Computed values

gas-phase dissociation SbHMe⁺ → SbMe⁺ + H by ωB97M-V//ωB97X-D3(BJ) (remark: not checked against measurements) → E_diss at 0 K 2.52 eV
dissociation of H2CS⁻ into HCS and H⁻ in the gas phase by ωB97M-V//ωB97X-D3(BJ) (remark: not checked against measurements) → E_diss at 0 K 3.68 eV
dissociation of ZrH⁻ into Zr⁻ and H in the gas phase by ωB97M-V//ωB97X-D3(BJ) (remark: not checked against measurements; an atom's spin-orbit lowering may be too small) → E_diss at 0 K 2.97 eV
gas-phase dissociation HfCpMe⁻ → HfMe⁻ + Cp by ωB97M-V//ωB97X-D3(BJ) (remark: not checked against measurements) → E_diss at 0 K 4.73 eV
gas-phase dissociation In(C5Me5)⁺ → In + C5Me5⁺ by ωB97M-V//ωB97X-D3(BJ) (remark: not checked against measurements) → E_diss at 0 K 2.79 eV
gas-phase dissociation GeMe3(CH2tBu)⁺ → GeMe3⁺ + CH2tBu by ωB97M-V//ωB97X-D3(BJ) (remark: not checked against measurements) → E_diss at 0 K 1.12 eV
the gas-phase dissociation Zn(SiCl3)Cl⁻ → ZnCl⁻ + SiCl3 by ωB97M-V//ωB97X-D3(BJ) (remark: not checked against measurements) → E_diss at 0 K 2.26 eV
gas-phase dissociation Ru(acac)2(CO)2⁻ → Ru(acac)2(CO)⁻ + CO, acac: acetylacetonato by ωB97M-V//ωB97X-D3(BJ) (remark: not checked against measurements) → E_diss at 0 K 1.28 eV
gas-phase dissociation B(OMe)2⁺ → B(OMe) + OCH3⁺ (rearranged) by ωB97M-V//ωB97X-D3(BJ) (remark: not checked against measurements) → E_diss at 0 K 4.74 eV
the gas-phase dissociation tBuCOOH⁺ → CH3C(CH2)(CH3)C(O)OH⁺ (rearranged) + H, parent molecule: pivalic acid by ωB97M-V//ωB97X-D3(BJ) (remark: not checked against measurements) → E_diss at 0 K 1.12 eV
the gas-phase dissociation SH(OMe)⁺ → S(OMe)⁺ + H by ωB97M-V//ωB97X-D3(BJ) (remark: not checked against measurements) → E_diss at 0 K 3.33 eV
the gas-phase dissociation GaMe3(SMe2)⁺ → GaMe3⁺ + Me2S by ωB97M-V//ωB97X-D3(BJ) (remark: not checked against measurements) → E_diss at 0 K 1.34 eV